Computed values

| Compound | Space group | Case | Theory | Remark | Surface energy [J/m2] |
|---|---|---|---|---|---|
| Cu2MnTe2 | F-43m | (111) surface | DFT-r2SCAN | may be polar | 0.5 |
| rhombohedral iridium sulfide Ir$_3$S$_8$ (02-21) surface | R-3, #148 | - | r2SCAN+rVV10 | - | 1.1 |
| hexagonal strontium tantalum oxide SrTa$_4$O$_{11}$ (21-30) surface | P6$_3$22, #182 | - | DFT-r2SCAN | - | 1.2 |
| rhombohedral BiFeO$_3$ (11-20) surface | R3c, #161 | - | r2SCAN+rVV10 | - | 1.3 |
| HfTa2GeC2 | P63/mmc | (0001) surface | DFT-r2SCAN | - | 2.1 |
| ThHg3 | P63/mmc | (21-30) surface | DFT-r2SCAN | - | 0.8 |
| Na2Zn3F8 | C2/m | (100) surface | DFT-r2SCAN | - | 0.3 |
| InI2Br | P1 | (011) surface | r2SCAN+rVV10 | - | 0.2 |
| tetragonal Ca$_4$As$_2$S (001) surface | I-42d, #122 | - | r2SCAN+rVV10 | may be polar | 1.0 |
| triclinic magnesium zirconium nitride MgZr$_6$N (12-1) surface | P-1, #2 | - | DFT-r2SCAN | - | 1.5 |
| hexagonal rhodium copper antimonide Rh$_3$Cu$_2$Sb (11-20) surface | P-62m, #189 | - | r2SCAN+rVV10 | - | 1.9 |
| monoclinic CsPI$_3$ (11-1) surface | P2$_1$/c, #14 | - | r2SCAN+rVV10 | - | 0.2 |
| triclinic indium niobium selenide In$_7$NbSe$_{20}$ (110) surface | P1, #1 | - | r2SCAN+rVV10 | - | 0.2 |
| monoclinic Ag$_2$VO$_2$(PO$_4$) | C2/m, #12 | (20-1) surface | DFT-r2SCAN | - | 0.4 |
| monoclinic europium zinc antimonide Eu$_{11}$Zn$_6$Sb$_{12}$ (100) surface | C2/m, #12 | - | r2SCAN+rVV10 | - | 0.7 |
| CeCo3Cu2 | #191 | (21-31) surface plane | RPBE | - | 1.4 |
| trigonal SrGaSiH (01-12) surface | P3m1, #156 | - | r2SCAN+rVV10 | may be polar | 1.1 |
| orthorhombic Ti$_3$ON (010) surface | Imm2, #44 | - | DFT-r2SCAN | - | 1.6 |
| tetragonal niobium iron phosphide Nb$_4$FeP (100) surface | I422, #97 | - | DFT-r2SCAN | - | 2.6 |
| tetragonal zinc beryllium telluride ZnBeTe$_2$ (112) surface | P-4m2, #115 | - | DFT-r2SCAN | - | 0.3 |
| hexagonal barium molybdenum selenide BaMo$_3$Se$_3$ (21-30) surface | P6$_3$/m, #176 | - | DFT-r2SCAN | perhaps lowered by a distortion | 0.5 |
| orthorhombic magnesium mercury selenide MgHg$_2$Se$_3$ (130) surface | Imm2, #44 | - | DFT-r2SCAN | - | 0.3 |
| A15 Nb$_3$Te (210) surface | - | - | DFT-r2SCAN | - | 1.9 |
| tetragonal VFe$_4$Co intermetallic | P4/mmm, #123 | (116) surface | DFT-r2SCAN | - | 2.8 |
| monoclinic MgAg$_2$Cd$_2$ intermetallic | C2/m, #12 | (001) surface | DFT-r2SCAN | - | 0.9 |
| orthorhombic Ag$_2$SiTeS$_2$ (010) surface | Imm2, #44 | - | r2SCAN+rVV10 | - | 0.4 |
| YScO2 | R-3m | (02-21) surface | DFT-r2SCAN | - | 1.1 |
| trigonal calcium copper sulfide CaCu$_2$S$_2$ (10-12) surface | P-3m1, #164 | - | DFT-r2SCAN | - | 0.5 |
| cubic Ti$_6$Ni$_7$Ga$_{16}$ intermetallic | Fm-3m, #225 | (100) surface, spin-paired calculation | r2SCAN+rVV10 | - | 1.8 |
| tetragonal lithium silver indium sulfide LiAgIn$_2$S$_4$ (101) surface | I-4, #82 | - | r2SCAN+rVV10 | - | 0.6 |
| Cs3ZnBr5 | I4/mcm | (111) surface | r2SCAN+rVV10 | - | 0.2 |
| orthorhombic Zr$_6$ON$_2$ (013) surface | Pnnm, #58 | - | DFT-r2SCAN | - | 2.5 |